LDA run on P42/nmc Hf0.5Zr0.5O2 containing 6.25 cation% Al, 6.25 cation% Ga and compensating vacancies on 3.12% of O sites, zero external stress, random alloy modelled by one Hf14Zr14Al2Ga2O62 SQS (remark: not checked against measurements; the tetragonal cell is distorted, and is tetragonal only on average) finished: pseudocubic lattice parameter, shortest axis = 4.996 Å, intermediate pseudo-cubic cell parameter = 5.032 Å, pseudocubic long-axis length = 5.132 Å
GGA-PBEsol run on Hf0.5Zr0.5O2:Ga (12.5 cat%) in the monoclinic P21/c phase with compensating V_O on 3.12% of sites, in-plane cell vectors of the polar phase's (111) plane scaled by +2% biaxial strain, own orientation of lowest energy, one special quasi-random Hf14Zr14Ga4O62 cell (remark: not checked against measurements) finished: pseudocubic lattice parameter, shortest axis = 4.911 Å, intermediate pseudo-cubic cell parameter = 5.124 Å, pseudocubic long-axis length = 5.309 Å